Compound	Space group	System	Functional	Calculated E$_{gap}$ [eV]	observed
defect chalcopyrite HgGa$_2$S$_4$	-	start: r²SCAN	GW (G0W0@r2SCAN)	3.04	band gap 2.84 eV (single crystal, photoelectric measurements)
KSb(PO$_4$)$_2$	R$\bar{3}$	start: r²SCAN	GW (G0W0@r2SCAN)	6.78	-
PbICl	R-3m	-	DFT-HSE06	3.21	-
Ca$_3$NiPd	C2/m	-	DFT-r2SCAN	0.00	-
Na$_2$CdSe$_2$	P$\bar{4}$m2	-	DFT-HSE06	1.87	-
LaAlH$_2$	Cmcm	-	DFT-r2SCAN	0.00	-
InGeBr$_3$	R$\bar{3}$	-	DFT-HSE06	3.17	-
TaS$_2$	R$\bar{3}$m	-	optB86b-vdW	0.00	-
LiAsTe$_2$	R$\bar{3}$m	-	G0W0 with spin-orbit coupling	1.11	-
GaNbOCl$_5$	P$\bar{1}$	-	DFT-r2SCAN	1.80	-
kotoite-type Cd$_3$(BO$_3$)$_2$	-	-	G0W0 with spin-orbit coupling	3.85	-
K2Se3	Cmc21	-	an optimally tuned hybrid with spin-orbit coupling	2.21	-